At the rev-vdW-DF2 level, adsorbed N(CH₃)₃ on the (111) surface of platinum (1.29 nm² cell) shows a WF at 3.1 per nm² of 3.29 eV and an average Bader charge per adsorbate at a coverage of 3.1 nm⁻² of 0.13 e.